First-principles data

We ran HSE06 on Zr on S's site in free-standing monolayer 2H-MoS2 (remark: such sites, shapes and spins missed their lab check) and found that its net spin magnetic moment (q = +1) is 1 μ_B, its minimum Zr–S distance for defect charge +1 is 2.63 Å, its Bader partial charge on the Zr atom, cell charge +1 is 1.48 e, its net spin magnetic moment (q = 0) is 0.0 μ_B, its minimum Zr–Mo distance for defect charge 0 is 2.71 Å and its Bader partial charge on the Zr atom, cell charge 0 is 1.41 e.
We ran r²SCAN with semicore states on a Ga atom (bonded to 5 O at 1.84 to 2.11 Å) in amorphous Ga2O3 (defect-free, quenched sample 7) (remark: such values missed their lab check; a learned potential made the glass) and found that its ⁷¹Ga NMR quadrupolar coupling parameter C_Q is -30.8 MHz.